Calculated properties

Q: What does r2SCAN+rVV10 give for Ra2AmS6 (P42/nmc)?
A: The mean Bader basin volume V<sub>Bader</sub> of Ra is 29.6 Å³, the mean Bader basin volume V<sub>Bader</sub> of Am is 18.3 Å³ and the mean Bader basin volume V<sub>Bader</sub> of S is 27.7 Å³.

Q: What does r2SCAN+U+rVV10 shifted to the HSE06 gap give for Br6 Mn1 Rb1 Tl2 (P1, no. 1)?
A: The computed offset of the absorption onset above the band gap is 0.11 eV, the direct-transition absorption onset at α = 10 × 10⁴ cm⁻¹ is 1.86 eV, the absorption coefficient at 589 nm from direct transitions is 12 per μm and the ideal PCE at 0.5 μm absorber thickness (direct transitions only) is 24.7 %.

Task: estimate the r²SCAN result for P4 Ti1 W3 (Pm, no. 6).
Answer: Re(ε) at 633 nm 3.3 and absorptive part ε<sub>2</sub> of the complex permittivity for 633 nm light 24

Task: estimate the r2SCAN+rVV10 result for C<sub>10</sub>H<sub>14</sub>N<sub>2</sub>O<sub>6</sub> (C2, no. 5).
Answer: DOS effective mass m<sub>d</sub>* of the conduction band 9.0 m_0, conduction-band effective DOS at 300 K 6.8e+20 per cm³, energy of the next conduction band above the lowest one 0.35 eV, m<sub>h</sub>* 15 m_0, DOS effective mass m*<sub>DOS</sub> (holes) 12 m_0 and N<sub>V</sub> (300 K) 1e+21 per cm³